First-principles data

Within scattering in proportion to the density of states in r²SCAN with spin-orbit coupling, ordered ZrBr0.5Cl0.5 (space group R3m) (temperature: 300, doping: 20) is found to have a S (n-type, 10²⁰ cm⁻³, 300 K, τ ∝ 1/DOS) of 88 μV/K and a thermopower at p = 10²⁰ cm⁻³ and T = 300 K with a scattering rate proportional to the density of states of 83 μV/K.
SrMg2Se3 (space group Cmc21) was studied in r²SCAN, where its formation energy from the elements equals -1.68 eV per atom.
Rb2InCrBr6 (space group P-1) was studied in r²SCAN, where its magnetic moment equals 0.00 μB per atom.
Nb6RhIn (space group Pm-3) was studied in linear response in r²SCAN, where its total EPC strength equals 1.35.
Within r²SCAN, Y2In (space group P63/mmc) is found to have a density of 5.70 g/cm^3, an energy relative to the most stable decomposition products of -2 meV atom⁻¹ and a cohesion energy of 4.04 eV per atom.
Within derived from perturbation theory for the dielectric response (r²SCAN), CdCl (space group C2/m) is found to have a birefringence in the layer plane of 0.273.
CsCuO2 (space group Cmcm) was studied in HSE06, of the electrons alone, at long wavelengths, where its birefringence equals 0.713 and its refractive index equals 1.850.
Within HSE06, on the structure from r²SCAN, of the electrons alone, calcite LuBO3 is found to have an index of refraction calculated with HSE06 of 1.765 and a HSE06-calculated refractive-index anisotropy Δn of 0.079.